First-principles data

Compound & Space group & Functional & Remark & Excess enthalpy over a mechanical mixture of Cmc21 Zn$_{2}$PSb$_{3}$ and Cmc21 Zn$_{2}$PAs$_{3}$ [meV/atom] \\
\hline
Zn$_{4}$P$_{2}$Sb$_{3}$As$_{3}$ & P1, #1 & SG4 & doubtful: it includes the strain energy of another functional's geometry & -5.313 \\